Computed values

When Ca2Mn2Ge2C (space group C2/m) is calculated with r2SCAN (remark: doubtful: the run may have ended in a false, metastable or unconverged electronic or spin state), the average distance from the Mn site to its first coordination shell is 1.841 Å.